DFT results

AgInSn2S6 (C2/m) | DFT (r2SCAN) | electronic permittivity 7.26 | lowest optical vibration at Γ 45 cm⁻¹ | highest vibration at Γ, with the longitudinal shift 332 cm⁻¹
RbKO (P-43m) | DFT (r2SCAN) | electronic permittivity 3.10 | lowest optical vibration at Γ 37 cm⁻¹ | highest vibration at Γ, with the longitudinal shift 326 cm⁻¹
lanthanum lutetium oxide (R3c) | DFT (r2SCAN) | electronic permittivity 4.27 | lowest optical vibration at Γ 111 cm⁻¹ | highest vibration at Γ, with the longitudinal shift 634 cm⁻¹
PbHgF4 (I4_1/amd) | DFT (r2SCAN) | electronic permittivity 3.40
MgH2F4 (P2_1/c) | DFT (r2SCAN) | electronic permittivity 1.89
RbBa2Nb3O10 (Amm2) | DFT (r2SCAN) | electronic permittivity 4.47 | lowest optical vibration at Γ -128 cm⁻¹ | highest vibration at Γ, with the longitudinal shift 924 cm⁻¹
HfSeS (R-3m) | DFT (r2SCAN) | electronic permittivity 7.75 | lowest optical vibration at Γ 10 cm⁻¹ | highest vibration at Γ, with the longitudinal shift 313 cm⁻¹ [experiment: HfSeS (CdI2 type, P-3m1): electronic permittivity = 9.8 (in the basal plane, 298 K, infrared reflectance)]
RaMgAcTaO6 (P4_2/mmc) | DFT (r2SCAN) | electronic permittivity 4.27 | lowest optical vibration at Γ -52 cm⁻¹ | highest vibration at Γ, with the longitudinal shift 786 cm⁻¹
M-YTaO4 (C2/c) | hybrid DFT (HSE06) | electronic permittivity 4.07 | lowest optical vibration at Γ 117 cm⁻¹ | highest vibration at Γ, with the longitudinal shift 846 cm⁻¹
Hg2As3Cl (C2/c) | DFT (r2SCAN) | electronic permittivity 10.90
Cs3Au3As2 (R-3m) | DFT (r2SCAN) | electronic permittivity 6.83
scheelite-type hafnium orthosilicate (I4_1/a) | DFT (r2SCAN) | electronic permittivity 4.02 | lowest optical vibration at Γ 151 cm⁻¹ | highest vibration at Γ, with the longitudinal shift 1026 cm⁻¹ [experiment: HfSiO4 (phase not stated): electronic permittivity = 3.8]
Mg3O(CN2)2 (P-3m1) | DFT (r2SCAN) | electronic permittivity 3.18 | lowest optical vibration at Γ 28 cm⁻¹ | highest vibration at Γ, with the longitudinal shift 2310 cm⁻¹
BSF (P3m1) | DFT (r2SCAN) | electronic permittivity 3.90
Tl2SiF6 (Fm-3m) | DFT (r2SCAN) | electronic permittivity 2.61
BaPa2O6 (P4/mmm) | DFT (r2SCAN) | electronic permittivity 4.23 | lowest optical vibration at Γ 74 cm⁻¹ | highest vibration at Γ, with the longitudinal shift 807 cm⁻¹